Computed values

Formula	Method	Interfacial work of separation [J m⁻²]	Shortest nearest-neighbor distance across the interface [Å]	Interface dipole potential step ΔV [eV]
orthorhombic Sr2Ge(001)/M'-GdTaO4(001) stack	r²SCAN+rVV10	0.90	2.39	-0.70